{"formula": "In2Ga2BAs5", "sg": "I-4m2", "xc": "PBEsol+D3(BJ)", "remark": "doubtful: it includes the strain energy of another functional's geometry", "energy of formation [eV/atom]": 0.01}
{"formula": "W2VSi6", "sg": "C222", "xc": "LAK", "remark": "doubtful: it includes the strain energy of another functional's geometry", "energy of formation [eV/atom]": -0.23}
{"formula": "tetragonal TiGe", "sg": "P4/mmm", "xc": "PET-OMAD-S (machine-learned potential)", "remark": "doubtful: it relaxed to a cell whose proportions differ from the given one's by over 8%", "energy of formation [eV/atom]": -0.04}
{"formula": "trigonal Nb3AlCN", "sg": "P-3m1", "xc": "r2SCAN+SOC", "energy of formation [eV/atom]": -0.78}